Simulation summary

[harmonic transition-state theory on optB88-vdW//rev-vdW-DF2] the reaction IrF6* → IrF5* + F* on Ir(111) precovered with 4.8 C2H5 per nm², 1.03 nm² cell (remark: the same calculation in rev-vdW-DF2 missed its lab check on clean surfaces' barriers; may be too fast, as any rise to the separated fragments isn't counted): log10 of the forward rate constant in s⁻¹ (200 °C) = 5.1, log10 of the forward rate constant in s⁻¹ (300 °C) = 6.4, log10 of the forward rate constant in s⁻¹ (400 °C) = 7.3, log10 of the reaction probability per collision from the gas (300 °C, if the layer doesn't block it) = 0.0
[harmonic transition-state theory on rev-vdW-DF2] step in which adsorbed MoI4 and adsorbed SiI3 react to give adsorbed MoI3 and adsorbed SiI4 on Si-terminated Mo5Si3(110) (remark: this method missed its lab check on barriers; close to its periodic image, so may depend on the cell's size; the saddle is only one stage's, and another may be higher; a much lower path may exist; DFT didn't follow the whole path): log10 of the forward rate constant in s⁻¹ (200 °C, per site at unit coverages) = -10.7, log10 of the forward rate constant in s⁻¹ (300 °C, per site at unit coverages) = -6.5, log10 of the forward rate constant in s⁻¹ (400 °C, per site at unit coverages) = -3.6
[harmonic transition-state theory on optB88-vdW//rev-vdW-DF2] reaction Al(N(CH3)3)* → Al* + N(CH3)3* on Rh(111) precovered with 9.9 AlCl per nm², 1.01 nm² cell (remark: the same calculation in rev-vdW-DF2 missed its lab check on clean surfaces' barriers; the surface itself rearranges; the layer rearranges into a higher form than its reference, and a lower one may exist; an adsorbed state may be short-lived; the saddle has no imaginary mode on a rigid slab): log10 of the forward rate constant in s⁻¹ (200 °C) = 6.7, log10 of the forward rate constant in s⁻¹ (300 °C) = 7.9, log10 of the forward rate constant in s⁻¹ (400 °C) = 8.7
[harmonic transition-state theory on optB88-vdW//rev-vdW-DF2] reaction MoH2(EtCp)2* + O* → MoH2(cyclo[C(CH2CH2)CHCHCHCH])(EtCp)* + OH* on Mo(110) precovered with 9.1 O per nm², 1.75 nm² cell (remark: the same calculation in rev-vdW-DF2 missed its lab check on clean surfaces' barriers; an adsorbate's ring lies on the surface, and has nearly left its metal; may be too fast, as any rise to the separated fragments isn't counted): log10 of the forward rate constant in s⁻¹ (200 °C, per site at unit coverages) = -14.8, log10 of the forward rate constant in s⁻¹ (300 °C, per site at unit coverages) = -10.3, log10 of the forward rate constant in s⁻¹ (400 °C, per site at unit coverages) = -7.1
[harmonic transition-state theory on rev-vdW-DF2] CH3C(CH3)N* → CH3C(CH2)N* + H* on Al/Cu-terminated θ-CuAl2(101) (remark: this method missed its lab check on barriers): log10 of the forward rate constant in s⁻¹ (200 °C) = 3.7, log10 of the forward rate constant in s⁻¹ (300 °C) = 5.1, log10 of the forward rate constant in s⁻¹ (400 °C) = 6.2, log10 of the backward rate constant in s⁻¹ (300 °C, per site at unit coverages) = 8.1
[harmonic transition-state theory on RPBE//rev-vdW-DF2] dissociation of adsorbed SiH3N(CH3)2 into adsorbed SiH2N(CH3)2 and adsorbed H on the Si-terminated (111) surface of CoSi2 precovered with 3.4 ethylcyclopentadienyl (EtCp) per nm², 1.49 nm² cell (remark: the layer has a lower arrangement that the search missed; the barrier may be too high, as the path starts above the reactants' lowest state; may be too fast, as any rise to the separated fragments isn't counted; the reactant is unbound in this method, so this means little): log10 of the forward rate constant in s⁻¹ (200 °C) = -22.6, log10 of the forward rate constant in s⁻¹ (300 °C) = -16.9, log10 of the forward rate constant in s⁻¹ (400 °C) = -12.9
[harmonic transition-state theory on optB88-vdW//rev-vdW-DF2] surface step SiI2N(C(CH3)(NCH3))(CH3)* → Me-amd* + SiI2* on the Ni/Si-terminated NiSi(010) surface (axes b < a < c), Me-amd: N,N'-dimethylacetamidinate (remark: the same calculation in rev-vdW-DF2 missed its lab check on barriers): log10 of the forward rate constant in s⁻¹ (200 °C) = 3.3, log10 of the forward rate constant in s⁻¹ (300 °C) = 5.1, log10 of the forward rate constant in s⁻¹ (400 °C) = 6.3, log10 of the backward rate constant in s⁻¹ (300 °C, per site at unit coverages) = -2.6
[harmonic transition-state theory on RPBE//rev-vdW-DF2] CH3CH(CH3)OH* dissociation to CH3C(CH3)OH* and H* on the Ru(0001) surface at a Cp precoverage of 1.9 nm⁻², 1.59 nm² cell (remark: may be too fast, as any rise to the separated fragments isn't counted; the reactant is unbound in this method, so this means little): log10 of the forward rate constant in s⁻¹ (200 °C) = -0.2, log10 of the forward rate constant in s⁻¹ (300 °C) = 2.0, log10 of the forward rate constant in s⁻¹ (400 °C) = 3.6